amorphous In-Ga-Zn oxide (In:Ga:Zn = 2:1:2), Zn atom (bonded to 5 O; 2.83 Å from the defect) at two interstitial H from a split H2 (charge 0; as one H on metal and a hydroxyl; the metals nearest to either H are Zn at 1.6 Å, In at 2.7 Å, In at 2.8 Å, Zn at 2.8 Å and In at 3.1 Å); HSE06 on r2SCAN geometries (remark: such values missed their lab check; a learned potential made the glass); ⁶⁷Zn NQCC (C_Q) 20.6 MHz
bare Rh(111), band of the C-C stretch of CH bonded to two C and Rh (mixed with the bend of CH bonded to two C and Rh; skeletal bend at CH bonded to two C and Rh; the 3rd highest in wavenumber of 3 such; one mode per cell) at the reacting site after the step RuCp2 → Ru(C5H5)* + C5H5*, 1.0 nm² cell; rev-vdW-DF2 (remark: not checked against measurements; the product may have lower forms); IIR per cell (E ⊥ surface) 0.1 km/mol
H transfer to the surface (Si2H6* → SiH3SiH2* + H*) on the Si-terminated Mo3Si(110) slab with a preadsorbed Cl layer of 8.9 atoms nm⁻², 1.35 nm² cell; rev-vdW-DF2 (remark: this method missed its lab check on clean surfaces' barriers; an adsorbed state may be short-lived; the layer rearranges into a higher form than its reference, and a lower one may exist; no saddle, and the path may rise further); ΔE_max of the proposed path vs. adsorbed reactant 1.03 eV
interstitial H in amorphous In-Ga oxide (In:Ga = 2:1), mean over samples; r2SCAN + transition-state theory (remark: a learned potential made the glass; the activation energy is too high, to judge by measurements); log10 defect diffusivity (cm²/s), 100 °C, EF at conduction band minimum, trapping at q = -1 -18.5; log10 defect diffusivity (cm²/s), 200 °C, EF at conduction band minimum, trapping at q = -1 -14.9